First-principles data

Mo diffusion along the coincidence interface of Ru(0001) with β-Si3N4(0001) (25:3 lattice match, 30° rotation, strains of 2.6% and 2.6% in Si3N4) was studied in r²SCAN (remark: this method missed its lab check; an idealized interface), where its activation energy for migration of the Mo–vacancy pair on Ru sites along [2-1-10] equals 2.60 eV, its activation energy for migration of the Mo–vacancy pair on Ru sites along [01-10] equals 2.60 eV, its E_m of the Mo interstitial/interstitialcy along [2-1-10] equals 3.24 eV and its E_m of the Mo interstitial/interstitialcy along [01-10] equals 3.24 eV.

Within r²SCAN, diffusive transport of molybdenum in the bulk of ruthenium (remark: this method missed its lab check) is found to have an activation energy for migration of the Mo–vacancy pair on Ru sites of 2.45 eV.